Computed values

- gas-phase reaction HfCl3(Me-amd) → HfCl3 + Me-amd, Me-amd: N,N'-dimethylacetamidinato: a collision-limit estimate on CCSD(T)//PBE0-D3(BJ) (remark: not checked against measurements; the program warned about an electronic state) upper bound on log10(k∞/s⁻¹) at 200 °C -36.5, upper bound on log10(k∞/s⁻¹) at 300 °C -26.8, upper bound on log10(k∞/s⁻¹) at 400 °C -20.0
- SiH$_{3}$SiH$_{2}$ adsorbed on Si-terminated CoSi$_{2}$(111) precovered with 3.4 (EtCp) per nm², 1.49 nm² cell: optB88-vdW//rev-vdW-DF2 (remark: the same calculation in rev-vdW-DF2 missed its lab check on clean surfaces; a bond is so stretched that an adsorbate may be little more than its pieces; the layer has a lower arrangement that the search missed; the clean surface was searched harder than the layer; the clean surface's cell may differ in width) ΔE$_{ads}$ relative to the clean surface (positive = weaker adsorption) 0.81 eV
- transition state in the aqueous cleavage of the Si-O bond of Si(CH3)3-OH (a cluster model of a low-k organosilicate) by acid hydrolysis with H3O⁺, 3 further explicit waters, etchant at 1 mol/L, direct path with no adduct; at this point: Si-O forms and Si-O breaks: ωB97M-V/SMD//B3LYP-D4 Si-O WBO (bond to leaving group) 0.49, q$_{IAO}$(central Si) 1.55 e, IAO charge on the leaving O -0.69 e, Wiberg index of the developing Si···O bond 0.09
- AuAl2 (space group Fm-3m), Mo on Al's site, rich limits set by the pure elements or spontaneous vacancies, ignoring other compounds: PBEsol on r²SCAN geometries (remark: not checked against measurements; a moment differs between the k-meshes; may not be converged with the cell's size) heat of solution of bulk molybdenum at the Au-rich limit 2.05 eV, heat of solution of bulk molybdenum at the Al-rich limit 2.73 eV
- a-SiOₓ (x = 1.75, Si$_{40}$O$_{70}$ model), reaction Si-Si + HBr → Si-Br + H-Si of one molecule with one Si-Si bond, lowest found in a search over such bonds: rev-vdW-DF2 on r²SCAN+rVV10 geometries (remark: the same calculation in r2SCAN+rVV10 missed its lab check on reaction energies; the glass is a bond-switching model) reaction energy relative to the gas-phase molecule and the pristine glass (negative = exothermic) -0.67 eV
- H in an interstitial position in amorphous In-Ga-Sn-Zn oxide (In:Ga:Sn:Zn = 2:1:1:2), 145-atom sample no. 5: HSE (remark: a learned potential made the glass; not checked against measurements; the RPA puts such levels lower in energy) level depth E$_{C}$ − ε(+1/-1) with each charge at its own most stable site (charge -1 limited to the hydride form) -1.13 eV, E$_{C}$ − ε(+1/-1) with each charge state at its lowest-energy site -0.58 eV
- non-crystalline In–Ga–Zn oxide with [In]:[Ga]:[Zn] = 1:2:1, O atom (bonded to 1 Ga and 2 Zn; to 1 In, 1 Ga and 2 Zn without the defect; 2.96 Å from the defect) at interstitial H (charge -1; as a hydroxyl; nearest metals Ga at 2.4 Å, Zn at 2.6 Å, In at 3.0 Å, Ga at 3.1 Å and Ga at 3.5 Å): r²SCAN (remark: not checked against measurements; a learned potential made the glass; it may ionize in a larger cell; metals trap two of the electrons, and in HSE06 such forms are almost never as stable as charge +1; without the cell's charged background, about 0.2 eV higher per unit of positive charge; with the core hole its sign may differ) O 1s XPS binding energy shift (initial-state approximation) referenced to the mean of all O sites in the defect-free film -0.84 eV, O 1s BE shift (initial state only, same atom, defective minus pristine) -0.94 eV
- rutile germanium oxide, nitrogen substitutional on oxygen paired with an oxygen vacancy ($\mathrm{N_{O}}$–$\mathrm{V_{O}}$), charge 0, spin 1/2, about C2v symmetry, nucleus: O with 3 Ge at 1.87 to 1.93 Å, 1.87 Å from the atom with the most spin, mean of 4 alike: HSE (remark: this charge is never the stable one) a$_{iso}$(¹⁷O) -43.1 MHz, axial component of the ¹⁷O hyperfine tensor, (A∥ − A$_{iso}$)/2 -5.67 MHz, C$_{Q}$(¹⁷O) 7.73 MHz, quadrupolar asymmetry parameter η$_{Q}$ 0.11, net spin within the atom's Voronoi cell 0.042 electrons, integrated s spin density inside the atomic PAW sphere 0.005 electrons
- amorphous In-Zn oxide (In:Zn = 5:1), O atom (bonded to 2 In and 1 Zn; to 3 In without the defect; 1.56 Å from the defect) at interstitial H (charge -1; as a hydroxyl; nearest metals In at 2.6 Å, In at 2.7 Å, In at 2.7 Å, In at 3.0 Å and In at 3.1 Å): LAK on r²SCAN geometries (remark: such values missed their lab check; a learned potential made the glass; it may ionize in a larger cell; metals trap two of the electrons, and in HSE06 such forms are almost never as stable as charge +1; includes a lasting rearrangement of the glass) ¹⁷O quadrupole coupling C_Q (eQV_zz/h) 1.68 MHz
- Al2SiO5 on GaN(0001), N atom (bonded to 3 Ga at 1.90 to 1.92 Å and 1 Al at 2.06 Å; 3.3 Å from the defect's centre; 1.0 Å into the GaN from the interface at the N face (000-1) of GaN) at an N dangling bond (backed by three Ga) with S in place of the N (charge 0; 0.6 Å into the GaN from the interface at the N face (000-1) of GaN) in a stack: PBEsol ΔSCF on HSE06 geometries (remark: atoms' shifts narrowly missed their lab check; one small model of the interface) N 1s binding energy minus its average over interior sites of the GaN without the defect -0.61 eV, initial-state (IS) core-level shift ΔE$_{IS}$ of N 1s, with the mean binding energy inside the defect-free GaN taken as zero -0.81 eV, screening contribution to the N 1s core-level shift, referenced to the average inside the GaN without the defect 0.20 eV
- aqueous conversion of [TeOF(OH)2]⁻ (seesaw, singlet) to [TeF(OH)4]⁻ (square pyramidal, singlet), balanced by liquid water: PBE0-D3(BJ)/SMD//B3LYP-D4 with no outer waters (remark: not checked against measurements) standard Gibbs free energy change at 25 °C 25.6 kJ/mol
- m-hafnium dioxide, carbon substitutional on oxygen paired with a magnesium substitutional on hafnium ($\mathrm{C_{O}}$–$\mathrm{Mg_{Hf}}$), charge 0, spin 1, on the O site with 3 Hf at a mean 2.08 Å, about C1 symmetry: DD-PBE0 on HSE06 geometries (remark: the ground state is unsure) total net spin on carbon atoms 1.23 electrons, total net spin on hafnium atoms 0.22 electrons, total net spin on magnesium atoms 0.03 electrons, total net spin on oxygen atoms 0.52 electrons